Calculated properties

orthorhombic I1 Na3 O4 in Pmn2₁, orthorhombic / DFT (r2SCAN) / hole effective mass along [001]: 4.1 m_0 / hole effective mass along b: 4.5 m_0
monoclinic sodium orthothioborate in C2/c, monoclinic / DFT (r2SCAN) / hole effective mass along b: 1.3 m_0 / hole band mass in a direction inclined at 7° to [100]: 2.0 m_0 / hole eff. mass (7° from ab-plane normal): 20 m_0